Within r2SCAN+rVV10 with HSE06 band edges, I on As's site in Ca8AsP3I4 in R-3m (remark: further charges may be stable) is found to have a no. of unpaired e⁻ (charge +2) of 0.00 and a no. of unpaired e⁻ (charge +1) of 1.
Within r2SCAN+rVV10 with HSE06 band edges, Fe incorporated on the Mg sublattice in ordered Mg0.4Cd0.6Te0.2S0.8 in I-4m2, tetragonal is found to have a no. of unpaired e⁻ (charge +1) of 5 and a no. of unpaired e⁻ (charge 0) of 4.
Within r2SCAN with HSE06 band edges, Se incorporated on the P sublattice in IrPTe in Pbca, orthorhombic (remark: further charges may be stable) is found to have a no. of unpaired e⁻ (charge +1) of 0.00 and a no. of unpaired e⁻ (charge 0) of 1.
Within r2SCAN with HSE06 band edges, F incorporated on the O sublattice in ordered Ba0.5Sr0.5ZnOSe in P3m1, trigonal (site 1c at 2/3 1/3 0.45) (remark: further charges may be stable) is found to have a no. of unpaired e⁻ (charge +1) of 0.00 and a no. of unpaired e⁻ (charge 0) of 1.
Within r2SCAN+rVV10 with HSE06 band edges, Fe incorporated on the Zn sublattice in AgZnInTe3 in Cm, monoclinic is found to have a no. of unpaired e⁻ (charge 0) of 4 and a no. of unpaired e⁻ (charge -1) of 3.
Within r2SCAN with HSE06 band edges, Li on Cd's site in Cd3BeS4 in P-43m is found to have a no. of unpaired e⁻ (charge +1) of 0.00, a no. of unpaired e⁻ (charge 0) of 1 and a no. of unpaired e⁻ (charge -1) of 0.00.
A Cd vacancy in Ba2Cu2Cd2S5 in C2/m, monoclinic was studied in r2SCAN with HSE06 band edges, where its no. of unpaired e⁻ (charge 0) equals 0.00, its no. of unpaired e⁻ (charge -1) equals 1 and its no. of unpaired e⁻ (charge -2) equals 0.00.
N incorporated on the S sublattice in Mg2Al2S5 in P-3m1, trigonal (site 2d at 1/3 2/3 0.39) was studied in r2SCAN+rVV10 with HSE06 band edges (remark: further charges may be stable), where its no. of unpaired e⁻ (charge 0) equals 1 and its no. of unpaired e⁻ (charge -1) equals 0.00.
Within r2SCAN with HSE06 band edges, an As-on-Al antisite defect in Al5As3S3 in Pmm2, orthorhombic (site 1a at 0 0 0) (remark: further charges may be stable) is found to have a no. of unpaired e⁻ (charge +2) of 0.00, a no. of unpaired e⁻ (charge +1) of 1 and a no. of unpaired e⁻ (charge 0) of 0.00.
Within r2SCAN with HSE06 band edges, a Mg-on-Ge antisite defect in post-perovskite MgGeO3 in Cmcm, orthorhombic (remark: further charges may be stable) is found to have a no. of unpaired e⁻ (charge -1) of 1 and a no. of unpaired e⁻ (charge -2) of 0.00.
Within r2SCAN with HSE06 band edges, a Si vacancy in BeAl2SiN4 in I-42m, tetragonal is found to have a no. of unpaired e⁻ (charge -3) of 1 and a no. of unpaired e⁻ (charge -4) of 0.00.
Within r2SCAN+rVV10 with HSE06 band edges, Re on Mo's site in WMoS4 in P-6m2 is found to have a no. of unpaired e⁻ (charge +1) of 0.00 and a no. of unpaired e⁻ (charge 0) of 1.